Calculated properties

Q: What does r²SCAN give for an interstitial Pt impurity in hydrogenated silicon carbonitride dielectric (amorphous SiCN:H, [H] = 39 at.%) (net charge +1, mean of per-cell minimum-energy sites) (remark: the glass is a bond-switching model)?
A: The Bader charge of Pt is -0.70 e and the total magnetisation is 1 μ_B.

Q: What does HSE give for osmium incorporated on the cadmium sublattice in CdTe (overall spin moment 0 μB when the defect charge is +2, 1 μB when it is +1) (remark: such values missed their lab check)?
A: The lattice relaxation energy in charge state +2, starting from the relaxed structure of charge state +1 is 0.28 eV, the Huang–Rhys factor in charge state +2, starting from the geometry of charge state +1 is 32, the effective phonon energy ħΩ in charge state +2, along the +2/+1 configuration coordinate is 8 meV, the lattice relaxation energy in charge state +1, starting from the relaxed structure of charge state +2 is 0.28 eV, the Huang–Rhys factor in charge state +1, starting from the geometry of charge state +2 is 30 and the effective phonon energy ħΩ in charge state +1, along the +2/+1 configuration coordinate is 8 meV.

Task: estimate the r2SCAN+rVV10 result for Mo(211) slab, initially bare, with N surface coverage of 12.4 atoms per square nanometre (0.97 nm² surface cell) (remark: a rebuilt layer, which a real surface needn't reach; from a provisional projection; r2SCAN+rVV10's magnetism here may be an artefact).
Answer: mean N-Mo ICOHP for added nitrogen bonded to 3 Mo -5.41 eV and mean ICOBI per N–Mo bond, added N with 3 Mo neighbors 0.84

Task: estimate the HSE result for Li on Ga's site next to a vacancy of N in wurtzite GaN (P63mc) (charge 0, spin 1/2, about Cs symmetry, nucleus: N with 4 Ga at 1.91 to 1.98 Å, 1.91 Å from the atom with the most spin, mean of 2 alike) (remark: this charge is never the stable one).
Answer: integrated p spin density inside the atomic PAW sphere 0.026 electrons

Task: estimate the G0W0@ωB97X-D3(BJ)//ωB97X-D3(BJ) result for gaseous GeMe3(OiPr) (name: isopropoxytrimethylgermane) (remark: not checked against measurements).
Answer: E_B of occupied level 13 (numbered from the HOMO, degenerate levels grouped) 22.2 eV, E_B of occupied level 14 (numbered from the HOMO, degenerate levels grouped) 23.0 eV, E_B of occupied level 15 (numbered from the HOMO, degenerate levels grouped) 24.3 eV and E_B of occupied level 16 (numbered from the HOMO, degenerate levels grouped) 30.0 eV

Task: estimate the r2SCAN-D4/SMD//B3LYP-D4 result for the aqueous cleavage of the Ge-S bond of Ge(OH)3-SGeH3 (a cluster model of sulfur-passivated germanium) by HF (3 added explicit waters, c(etchant) = 1 mol/L, along the associative path) (remark: this method missed its lab check; no saddle was found, so a constrained structure stands in for it).
Answer: TS3 free energy vs. free reactants (Ge-S bond rupture, 25 °C) 56.0 kJ/mol

Task: estimate the r²SCAN result for gold incorporated on the silicon sublattice in TiSi₂ (#63) (most favorable crystallographically distinct site, rich conditions limited only by the pure elements or spontaneous vacancies, no other intermetallics or compounds included) (remark: not checked against measurements).
Answer: solution energy of Au under Ti-rich conditions, relative to bulk Au -0.50 eV and solution energy of Au under Si-rich conditions, relative to bulk Au 0.21 eV

Q: What does PBE0-D3(BJ)/SMD//B3LYP-D4 give for Si–O bond cleavage in the silicon oxynitride cluster model Si(NH₂)₂(OH)-OSiH₃ by H₃PO₄ together with H₃O⁺ in aqueous solution (with 3 extra water molecules treated explicitly, 1 mol L⁻¹ preassembled etchant, via an associative pathway) (remark: this method missed its lab check; probably overstates the barrier, as another protonated group would leave first)?
A: The Gibbs free energy of activation ΔG‡ at 25 °C for the greatest climb from the reactants or any previously reached minimum is 53.2 kJ/mol and the log10(k_Eyring/s⁻¹) per bond at 25 °C with 1 mol/L pre-associated etchant is 3.5.

Task: estimate the HISS result for oxygen interstitial defect in a-Ga-Zn-O, Ga/Zn = 5/1 (averaged over sites, E_F = CBM, ½O₂ reference) (remark: a learned potential made the glass; not checked against measurements, and a related check on crystals missed).
Answer: defect formation energy, q = 0 1.13 eV and defect formation energy, q = -2 -3.11 eV

Q: What does transition-state theory with Eckart tunneling on CCSD(T)//ωB97X-D3(BJ) give for the vapor-phase ligand metathesis of SnCl₂ with BBr₃ giving SnBrCl and BBr₂Cl (remark: not checked against measurements; overstated, as the saddle lies below the reactants; its basis overbinds saddles with such heavy atoms, so the barrier is probably too low)?
A: The log10 of the bimolecular rate constant in cm³/(molecule·s) at 100 °C (high-pressure limit) is -13.1, the log10 of the bimolecular rate constant in cm³/(molecule·s) at 200 °C (high-pressure limit) is -13.5, the log10 of the bimolecular rate constant in cm³/(molecule·s) at 300 °C (high-pressure limit) is -13.8 and the log10 of the bimolecular rate constant in cm³/(molecule·s) at 400 °C (high-pressure limit) is -13.9.

Q: What does rev-vdW-DF2 give for the reaction SiF* → F* + Si* on Si-terminated ZrSi2(021) (axes c < a < b) (remark: this method missed its lab check)?
A: The activation barrier relative to the adsorbed reactant is 1.08 eV.

Q: What does transition-state theory with Eckart tunneling on PW6B95-D3(BJ)//ωB97X-D3(BJ) give for the vapor-phase ligand metathesis of ZrH₂F₂ with SiH₄ giving ZrH₃F and SiH₃F (remark: not checked against measurements)?
A: The log10 of the bimolecular rate constant in cm³/(molecule·s) at 100 °C (high-pressure limit) is -26.5, the log10 of the bimolecular rate constant in cm³/(molecule·s) at 200 °C (high-pressure limit) is -23.7, the log10 of the bimolecular rate constant in cm³/(molecule·s) at 300 °C (high-pressure limit) is -21.8 and the log10 of the bimolecular rate constant in cm³/(molecule·s) at 400 °C (high-pressure limit) is -20.5.

Q: What does r²SCAN give for a pair made of gallium incorporated on the silicon sublattice and titanium incorporated on the silicon sublattice in 4H-SiC (#186) (4H, -1 charge state, two Si sites coordinated by 4 C (1.89–1.90 Å) and by 4 C (1.88–1.89 Å) respectively) (remark: such values missed their lab check)?
A: The Si 2p E_B(defective) − E_B(pristine) in the initial-state picture for an atom 3.5 Å from the defect centre is -0.49 eV, the average initial-state Si 2p core-level shift (CLS, binding-energy scale) from pristine bulk for 2 atoms in the shell 4.1 Å from the defect center, lower in value of the shell's 2 environments is -0.47 eV, the initial-state Si 2p core-level binding energy shift relative to the pristine crystal, averaged over 2 atoms at 4.1 Å from the defect center (higher value of 2 inequivalent site types at that distance) is -0.27 eV, the C 1s E_B(defective) − E_B(pristine) in the initial-state picture for an atom 4.4 Å from the defect centre is -0.09 eV and the Si 2p E_B(defective) − E_B(pristine) in the initial-state picture for an atom 4.6 Å from the defect centre is -0.26 eV.

Task: estimate the r2SCAN ΔSCF on r2SCAN+rVV10 geometries result for a C atom (in a molecule with no bond to the surface; bonded to 3 H and C; one of 2 alike) of intact adsorbed Hf(MeCp)2Me(OMe) on a-SiO₂ (4.1 Si-CH₃/nm²) (adsorbed at a surface density of 0.69 × 10¹⁴ per cm²) (remark: not checked against measurements; one small patch, and a learned potential made the glass).
Answer: core-level C 1s binding-energy shift (relative to C bonded to 3 H and C in gaseous Hf(MeCp)2Me(OMe)) -1.17 eV and final-state (screening) part of the C 1s shift (relative to C bonded to 3 H and C in gaseous Hf(MeCp)2Me(OMe)) -0.77 eV

Q: What does r2SCAN ΔSCF on r2SCAN+rVV10 geometries give for a P atom (bonded to 3 H, and to Al of the surface) of intact adsorbed PH3 on F/AlN(0001) at θ = 0.75 F per surface Al (adsorbed at a surface density of 1.00 × 10¹⁴ per cm²) (remark: not checked against measurements; the slab has an unscreened polarization field; a bond of the surface opens)?
A: The XPS chemical shift of P 2p3/2 vs. P bonded to 3 H in PH₃(g) is 0.19 eV, the P 2p3/2 CLS in the initial-state approximation, relative to P bonded to 3 H in an isolated PH₃ molecule is 1.83 eV and the final-state relaxation contribution to the P 2p3/2 chemical shift from phosphorus bonded to 3 hydrogen atoms in the free PH₃ molecule is -1.64 eV.

Q: What does ωB97M-V//ωB97X-D3(BJ) give for the gas-phase ligand exchange Ir(EtCp)(CO)2 + Al(CH3)3 → Ir(CH3)(CO)2 + Al(EtCp)(CH3)2 (remark: not checked against measurements)?
A: The enthalpy change from reactants to products at 298 K is 171.7 kJ/mol, the Gibbs free energy of reaction at 100 °C and 1 bar is 165.2 kJ/mol, the Gibbs free energy of reaction at 200 °C and 1 bar is 162.9 kJ/mol, the Gibbs free energy of reaction at 300 °C and 1 bar is 160.5 kJ/mol and the Gibbs free energy of reaction at 400 °C and 1 bar is 158.0 kJ/mol.

Task: estimate the HISS result for an As vacancy with added F near the interface of Al2O3 on Ga-terminated GaAs(001) (1.7 Å into the GaAs from interface 1, the upper cation-terminated (001) face of GaAs against Al2O3) (remark: one site in one model; the defect moves or rebonds away from this site; includes a wider rearrangement of the stack; its depth differs with its charge; not checked against measurements).
Answer: binding energy E_b referenced to an isolated F atom, positive for a bound state, with the defect charge unchanged at 0 5.49 eV, binding energy E_b referenced to an isolated F atom, positive for a bound state, with the defect charge unchanged at -2 5.55 eV and F binding energy relative to the gas-phase atom (positive when bound, electron chemical potential at the GaAs CBM) 4.60 eV

Q: What does optB88-vdW//rev-vdW-DF2 give for Ni(PF₃)₄* → Ni(PF₃)₃* + PF₃* on Al-terminated NiAl(100) (remark: this method puts whole depositions too far uphill)?
A: The reaction energy for separately adsorbed reactants and products is -3.19 eV.

Task: estimate the r²SCAN result for a Ga atom (bonded to 4 O; 3.77 Å from the defect) at an O vacancy with one H 3.4 Å away (charge -1; as H on metal; the missing O was bonded to 3 In and 1 Zn; the metals nearest to the vacant site are Ga at 1.6 Å, In at 1.7 Å, In at 2.4 Å, Zn at 3.0 Å and In at 3.6 Å) in amorphous indium gallium zinc oxide with an atomic ratio of In:Ga:Zn = 2:1:1 (remark: such values missed their lab check; a learned potential made the glass; metals trap two of the electrons, and in HSE06 such forms are almost never as stable as charge +1).
Answer: ⁷¹Ga C_Q 19.0 MHz and quadrupolar asymmetry 0.70

Q: What does r2SCAN+rVV10 give for the reaction Zn-O + HCl → Zn-Cl + H-O of one molecule with one Zn-O bond in ZnSnO₃ (amorphous) (at a single typical bond 2.1 Å long, where the attacked zinc has 6 Zn–O bonds and the leaving oxygen has 3 O–Zn and 1 O–Sn bonds, the reacting one at 89°, 107° and 148° to the others) (remark: this method missed its lab check on reaction energies; a learned potential made the glass; other bonds change too; the search is unsure in glasses with a metal; the molecule falls apart with no barrier; the energy may include a settling of the glass)?
A: The free energy change of the reaction at 25 °C with every gaseous species at 1 bar is 1.44 eV, the free energy change of the reaction at 400 °C with every gaseous species at 1 bar is 2.09 eV and the free energy change of the reaction at 900 °C with every gaseous species at 1 bar is 2.95 eV.

Task: estimate the binary-encounter-Bethe (BEB) theory on G0W0 levels//ωB97X-D3(BJ) result for gaseous Cu(nacnac)(PF3) (name: (N,N'-dimethyl-2,4-pentanediiminato)(trifluorophosphine)copper) (remark: not checked against measurements).
Answer: total electron-impact ionization cross section Q_ion(50 eV) 29.5 Å², total electron-impact ionization cross section Q_ion(70 eV) 32.3 Å², total electron-impact ionization cross section Q_ion(100 eV) 32.6 Å², total electron-impact ionization cross section Q_ion(200 eV) 27.7 Å², total electron-impact ionization cross section Q_ion(500 eV) 17.4 Å² and total electron-impact ionization cross section Q_ion(1000 eV) 10.9 Å²

Q: What does HSE06-D3(BJ)//r2SCAN+rVV10 give for the reaction In* + 3 F* + 2 N2H4(g) → In vacancy + InF3(N2H4)2(g) at a top In atom (originally bonded to 6 F) on (011̄2) surface of InF₃ (1.17 nm² surface cell) (remark: not checked against measurements)?
A: The ΔE_rxn per atom removed (overall reaction) is 2.12 eV.

Task: estimate the HSE result for the hydrogen interstitial in 2H-MoS₂ (#194) (overall spin moment 1 μB when the defect charge is 0, 0 μB when it is -1) (remark: from an extrapolated curve; such barriers missed their lab check, and real ones can be far lower).
Answer: classical electron capture barrier at charge 0 from the configuration coordinate diagram 0.00 eV

Task: estimate the r²SCAN result for an H atom (neighbours Ga at 1.62 Å (which has 3 O), Ga at 1.88 Å (4 O); nearest O at 2.54 and 2.65 Å) at an O vacancy holding one H (charge 0; as H on metal; the missing O was bonded to 3 Ga and 1 Zn; nearest metals Ga at 1.7 Å, Ga at 1.9 Å, Ga at 2.5 Å, Zn at 2.7 Å and Ga at 3.6 Å) in amorphous indium gallium zinc oxide with an atomic ratio of In:Ga:Zn = 1:4:1 (remark: not checked against measurements; a learned potential made the glass; it may ionize in a larger cell; this form is never the stable one in HSE06).
Answer: A_iso(¹H) 10.3 MHz, principal value of A(¹H) with the smallest magnitude 9.3 MHz, ¹H A-tensor principal value (middle by absolute value) 9.4 MHz and principal hyperfine parameter A_ii of ¹H (largest in magnitude) 12.2 MHz